Simulation summary

3R-molybdenum disulfide (R3m, #160), silicon at the molybdenum position, 1/12 substitution / HSE06+D3(BJ) / computed width of the largest electronic gap close to EF: 0.608 eV / computed energy separation between the highest filled and lowest empty states: 0.132 eV / total spin moment ms of the cell: 2 μ_B / maximum spin magnetic moment on a single atom: 0.397 μ_B
silver chloride (AgCl) (P4_2/mnm, #136) / optB88-vdW / computed width of the largest electronic gap close to EF: 1.128 eV / computed energy separation between the highest filled and lowest empty states: 1.128 eV [expt.: AgCl (Fm-3m): band gap 3.25 eV]
Rb2MnHgCl6 (R-3), neutral Cl vacancy, 30-atom cell / HISS (remark: not the ground state) / computed width of the largest electronic gap close to EF: 1.382 eV / computed energy separation between the highest filled and lowest empty states: 1.161 eV / total spin moment ms of the cell: 14 μ_B / maximum spin magnetic moment on a single atom: 4.562 μ_B
RaGa2SiSe6 (P1, #1), neutral interstitial copper atom, 30 atoms/cell / DFT-HSE06 / computed width of the largest electronic gap close to EF: 2.234 eV / computed energy separation between the highest filled and lowest empty states: 0.000 eV
La2YLuO6 (P2_1/c, #14), neutral oxygen monovacancy (site 3 of 3), 40 atoms/cell / DFT-HSE06 / computed width of the largest electronic gap close to EF: 3.650 eV / computed energy separation between the highest filled and lowest empty states: 2.052 eV
LiTlZnSe2 (P3m1, #156), arsenic at the selenium position (next to 1 Li and 3 Zn), 1/12 substitution / rVV10 / computed width of the largest electronic gap close to EF: 0.329 eV / computed energy separation between the highest filled and lowest empty states: 0.000 eV
Cu2HgGeS3Te (Cm, #8) / MN12-SX / computed width of the largest electronic gap close to EF: 0.762 eV / computed energy separation between the highest filled and lowest empty states: 0.762 eV
MgSnGe2O7 (C2, #5), sulfur at the oxygen position (site 3 of 4), doped with 4.76% sulfur / DFT-HSE06 / computed width of the largest electronic gap close to EF: 3.375 eV / computed energy separation between the highest filled and lowest empty states: 3.375 eV
YScInN3 (Pmmn), Ge substituting for In, 1 in 8 / DFT-HSE06 / computed width of the largest electronic gap close to EF: 1.615 eV / computed energy separation between the highest filled and lowest empty states: 0.000 eV
BaGa2Se4 (Cccm, #66), phosphorus at the selenium position (site 1 of 2), 1/16 substitution / DD-PBE0 (remark: doubtful) / computed width of the largest electronic gap close to EF: 1.241 eV
MgCu2SiS4 (Pmn21), Ga substituting for Cu, 12.5% Ga / vdW-DF2 / computed width of the largest electronic gap close to EF: 1.278 eV / computed energy separation between the highest filled and lowest empty states: 1.278 eV [expt.: undoped MgCu2SiS4 (orthorhombic, Pmn21): band gap 3.2 eV]
Zn2VO4 (Imma), Li substituting for Zn (4-fold site), 1 in 8 / HISS (remark: doubtful) / computed width of the largest electronic gap close to EF: 1.496 eV
zincblende magnesium selenide, chlorine at the selenium position, 1/27 substitution / BEEF-vdW / computed width of the largest electronic gap close to EF: 2.528 eV / computed energy separation between the highest filled and lowest empty states: 0.000 eV [expt.: undoped MgSe (zinc blende, F-43m): band gap 4.05 eV (300 K)]
Cs2SnCl2I2 (I4/mmm, #139), neutral chlorine monovacancy, 35 atoms/cell / DD-PBE0 / computed width of the largest electronic gap close to EF: 1.396 eV / computed energy separation between the highest filled and lowest empty states: 1.396 eV / total spin moment ms of the cell: 1 μ_B / maximum spin magnetic moment on a single atom: 0.176 μ_B [expt.: undoped Cs2SnCl2I2 (I4/mmm): optical gap 2.62 eV (powder, diffuse reflectance)]
Li2MgCl4 (Cmmm, #65) / DFT-r2SCAN / computed width of the largest electronic gap close to EF: 6.798 eV / computed energy separation between the highest filled and lowest empty states: 6.798 eV
RhSbO4 (I4_1md, #109), neutral antimony monovacancy, 24 atoms/cell / DFT-HSE06 / computed width of the largest electronic gap close to EF: 1.036 eV / computed energy separation between the highest filled and lowest empty states: 0.000 eV